Simulation summary

rev-vdW-DF2 predicts that Cu<sub>2</sub>SnTe<sub>3</sub> (#6) has a ρ<sub>calc</sub> of 6.75 g/cm3, a formation energy with respect to competing phases of 24 meV atom⁻¹ and a DOS(E<sub>F</sub>) of 0.38 per eV per atom. Experimentally, Cu2SnTe3 (cubic, F-43m) has a density of 6.23 g/cm³.
DFT (r2SCAN) predicts that LaPO<sub>4</sub> (#141) has a ρ<sub>calc</sub> of 4.69 g/cm3, a formation energy with respect to competing phases of 42 meV atom⁻¹ and a cohesive energy of 6.37 eV atom⁻¹. As measured, LaPO4 (monazite, P21/c) has a density of 5.08 g/cm³ (calculated from cell).
DFT (r2SCAN) gives Nb<sub>3</sub>N<sub>4</sub> (#176) a ρ<sub>calc</sub> of 5.93 g/cm3, a formation energy with respect to competing phases of 195 meV atom⁻¹, a cohesive energy of 6.51 eV atom⁻¹ and a DOS(E<sub>F</sub>) of 0.56 per eV per atom.
r2SCAN+rVV10 predicts that K<sub>2</sub>LiCoCl<sub>6</sub> (#164) has a ρ<sub>calc</sub> of 2.60 g/cm3, a formation energy with respect to competing phases of -2 meV atom⁻¹ and a cohesive energy of 3.37 eV atom⁻¹.
DFT (r2SCAN) gives NaCaBi (#194) a ρ<sub>calc</sub> of 5.04 g/cm3, a cohesive energy of 2.64 eV atom⁻¹ and a DOS(E<sub>F</sub>) of 0.004 per eV per atom.
DFT (r2SCAN) gives ScPd5H4 (Cmmm) a ρ<sub>calc</sub> of 9.33 g/cm3, a formation energy with respect to competing phases of 13 meV atom⁻¹, a cohesive energy of 3.78 eV atom⁻¹ and a DOS(E<sub>F</sub>) of 0.22 per eV per atom.
r2SCAN+rVV10 predicts that PdCl<sub>2</sub> (#71) has a ρ<sub>calc</sub> of 4.28 g/cm3, a formation energy with respect to competing phases of 45 meV atom⁻¹ and a cohesive energy of 3.02 eV atom⁻¹. In the lab, PdCl2 (phase not stated) shows a cohesive energy of 2.83 eV per atom (heats of formation). In the lab, PdCl2 (rhombic, Pnnm) shows a density of 4 g/cm³.
DFT (r2SCAN) gives ordered CoGa<sub>0.5</sub>Al<sub>0.5</sub> (#225) a ρ<sub>calc</sub> of 7.74 g/cm3, a formation energy with respect to competing phases of 2 meV atom⁻¹, a cohesive energy of 4.33 eV atom⁻¹ and a DOS(E<sub>F</sub>) of 0.21 per eV per atom.
DFT-PBEsol predicts that NaZnGe (#129) has a ρ<sub>calc</sub> of 4.47 g/cm3 and a DOS(E<sub>F</sub>) of 0.34 per eV per atom.
r2SCAN+rVV10 gives AcScO<sub>3</sub> (#160) a ρ<sub>calc</sub> of 6.61 g/cm3, a formation energy with respect to competing phases of 255 meV atom⁻¹ and a cohesive energy of 6.96 eV atom⁻¹.
DFT (r2SCAN) gives NiPd<sub>4</sub>GaAs (#123) a ρ<sub>calc</sub> of 10.09 g/cm3, a formation energy with respect to competing phases of 51 meV atom⁻¹, a cohesive energy of 4.24 eV atom⁻¹ and a DOS(E<sub>F</sub>) of 0.16 per eV per atom.
DFT (r2SCAN) gives BaMg<sub>2</sub>Pb<sub>2</sub> (#139) a ρ<sub>calc</sub> of 6.40 g/cm3, a formation energy with respect to competing phases of 10 meV atom⁻¹, a cohesive energy of 2.72 eV atom⁻¹ and a DOS(E<sub>F</sub>) of 0.37 per eV per atom. Experimentally, BaMg2Pb2 (CaBe2Ge2 type, P4/nmm) has a density of 6.5 g/cm³ (measured density).
optB86b-vdW predicts that ZrICl<sub>4</sub> (#5) has a ρ<sub>calc</sub> of 3.04 g/cm3.
DFT (r2SCAN) predicts that TiWAl<sub>6</sub> (#123) has a ρ<sub>calc</sub> of 5.40 g/cm3, a formation energy with respect to competing phases of 5 meV atom⁻¹, a cohesive energy of 4.59 eV atom⁻¹ and a DOS(E<sub>F</sub>) of 0.25 per eV per atom.
DFT (r2SCAN) gives Th<sub>2</sub>CoOsSi<sub>2</sub> (#44) a ρ<sub>calc</sub> of 10.56 g/cm3, a cohesive energy of 6.31 eV atom⁻¹ and a DOS(E<sub>F</sub>) of 0.613 per eV per atom.
DFT (r2SCAN) gives NaAgY<sub>2</sub>S<sub>4</sub> (#10) a ρ<sub>calc</sub> of 4.12 g/cm3, a formation energy with respect to competing phases of 21 meV atom⁻¹ and a cohesive energy of 4.84 eV atom⁻¹.